First-principles data

1. Si(110) surface with each topmost Si atom bonded to one H atom, etch step (*Si)(*SiH)SiF2 + HCl(g) → (*SiH)SiClF2 + *SiH (HCl breaking the Si-Si back bond; once the site has reacted with 1 HF), lateral cell size: 1.25 nm²: r²SCAN+rVV10 zero-point correction to the activation barrier (from the adsorbed state) -0.08 eV, zero-point correction to the transition-state energy (relative to the separated reactants) -0.04 eV, zero-point correction to the adsorption energy before reaction 0.04 eV, zero-point correction to the reaction energy (from the separated reactants to the product) 0.07 eV
2. α-cristobalite SiO2(101) with 4.9 Si-CH3 per nm², etch step (*O)3Si(CH3) + HF(g) → (*O)3SiF + CH4(g) (HF replacing CH3), in-plane supercell area: 1.63 nm2: r²SCAN+rVV10 zero-point correction to the activation barrier (from the adsorbed state) -0.08 eV, zero-point correction to the transition-state energy (relative to the separated reactants) -0.01 eV, zero-point correction to the adsorption energy before reaction 0.08 eV, zero-point correction to the reaction energy (from the separated reactants to the separated products) 0.04 eV